First-principles data

According to HSE06, O₈Ru₂Sr (R3̄) has a highest Ru on-site moment magnitude within atom-centered spheres of 0.39 μB.

According to HSE06, AgO₄S (I4̄) has a highest Ag on-site moment magnitude within atom-centered spheres of 0.54 μB.